{"formula": "Pb3Nb2TiMg6", "sg": "C2/m", "xc": "DFT-r2SCAN", "mean nearest-neighbour (NN) distance of titanium for a coordination number of 12 [angstrom]": 3.063, "mean nearest-neighbour (NN) distance of niobium for a coordination number of 12 [angstrom]": 3.071}